Calculated properties

| crystal | system | method | remark | result |
|---|---|---|---|---|
| hydroxylated α-cristobalite SiO2(101) (4.9 single silanols/nm²) | tetrakis(ethylmethylamido)hafnium adsorbed, 1.63 nm² slab cell, gas phase at 10 Pa | transition-state theory on optB88-vdW//r2SCAN+rVV10 | not checked against measurements | log10 of the equilibrium fractional coverage by the intact molecule at 250 °C, ignoring reactions -2.9 |
| bare TiN(100) | (ethylcyclopentadienyl)(pyrrolyl)ruthenium adsorbed on a full inhibitor layer of acetylacetone (enol) (bound by Hacac → C5H7O2* + ½ H2; 3.4 per nm²), 1.78 nm² cell | r2SCAN+rVV10 | not checked against measurements; its electronic state is in doubt | molecular adsorption energy (negative if bound) -0.58 eV |
| clean (110) surface of molybdenum | reaction Si(OH)(OtBu)3 → Si(OtBu)3* + OH* (Si(OH)(OtBu)3 = tris(tert-butoxy)(hydroxy)silane) at a full inhibitor layer of (dimethylamino)trimethylsilane (bound by SiMe3(NMe2) → SiC5H14N* + ½ H2; 2.0 per nm²), 1.54 nm² periodic slab model | rev-vdW-DF2//r2SCAN+rVV10 | not checked against measurements; from a constrained structure, not a true saddle; the inhibitors move aside, over an unknown barrier | saddle-point energy relative to the isolated reactants 1.14 eV; activation barrier relative to the adsorbed state 1.79 eV; ETS(inhibited) − ETS(uninhibited), each at its best site 2.72 eV |
| hydroxylated m-ZrO2(-111) slab carrying 4.5 bridging OH per nm² | reaction C2H5O* + H2O → EtOH + OH* at a full inhibitor layer of ethanol (bound by EtOH + OH* → C2H5O* + H2O; 4.5 per nm²), 1.33 nm² periodic slab model | HSE06-D3(BJ)//r2SCAN+rVV10 | r2SCAN+rVV10 missed its lab check on layers' densities and losses; other bonds change too | reaction energy between isolated reactants and isolated products 0.35 eV; product desorption energy 0.74 eV |
| amorphous HfO2 film surface with an areal OH density of 6.7/nm² | diethylzinc adsorbed on a full inhibitor layer of butanethiol (bound by BuSH + OH* → C4H9S* + H2O; 3.3 per nm²), 1.19 nm² periodic slab model | r2SCAN+rVV10 | one patch of a glass that a learned potential made | shortest Zn–S distance between the molecule and an inhibitor (Zn in the molecule, S in the inhibitor) 2.62 Å; height of the precursor's Zn relative to the undisturbed layer's topmost non-H atom -1.4 Å; Q_Bader(adsorbate) -0.07 e |
| clean (0001) surface of ruthenium | reaction [C4H11O3Si]H* + HfCp(NMe2)3 → [C4H11O3Si]Hf(C5H5)(NMe2)2* + HNMe2 (HfCp(NMe2)3 = (cyclopentadienyl)tris(dimethylamido)hafnium) at a full inhibitor layer of butyltrihydroxysilane (bound by Si(nBu)(OH)3 → SiC4H11O3* + ½ H2; 5.1 per nm²), 1.57 nm² slab cell, gas phase at 10 Pa | transition-state theory on rev-vdW-DF2//r2SCAN+rVV10 | not checked against measurements; from a constrained structure, not a true saddle; the final products' energy is unknown; with estimated vibrations | base-10 logarithm of the per-site net rate in s⁻¹ at 150 °C, assuming no competing reactions -49.5; base-10 logarithm of the per-site net rate in s⁻¹ at 250 °C, assuming no competing reactions -41.4; base-10 logarithm of the per-site net rate in s⁻¹ at 350 °C, assuming no competing reactions -35.8 |
| clean (110) surface of tungsten | reaction Hf(NMe2)4 → C8H23HfN4* + H* (by C-H scission; Hf(NMe2)4 = tetrakis(dimethylamido)hafnium) at a full inhibitor layer of CF3C2H4SH (bound by CF3C2H4SH → C3H4SF3* + ½ H2; 6.1 per nm²), 1.48 nm² slab cell, gas phase at 10 Pa | transition-state theory on r2SCAN+rVV10 | not checked against measurements; from a constrained structure, not a true saddle; the final products' energy is unknown; with estimated vibrations | base-10 logarithm of the per-site net rate in s⁻¹ at 150 °C, assuming no competing reactions -91.4; base-10 logarithm of the per-site net rate in s⁻¹ at 250 °C, assuming no competing reactions -75.3; base-10 logarithm of the per-site net rate in s⁻¹ at 350 °C, assuming no competing reactions -64.2 |
| clean (111) surface of copper | reaction RuO4 → RuO3* + O* at a full inhibitor layer of isopropanol (bound by iPrOH → C3H7O* + ½ H2; 3.4 per nm²), less one molecule per cell,, 1.48 nm² periodic slab model | rev-vdW-DF2//r2SCAN+rVV10 | not checked against measurements | final-state energy with products adsorbed, relative to reactants at infinite separation -2.37 eV |